{"formula": "YAg(CO3)2", "sg": "C2/c, monoclinic", "xc": "r²SCAN", "static dielectric constant ε_0": 8.4}
{"formula": "C6H8MnO4S2", "sg": "P21212, orthorhombic", "xc": "r2SCAN+rVV10 and HSE06", "C44 [GPa]": 12.1, "C55 [GPa]": 14.4, "C66 [GPa]": 16.9}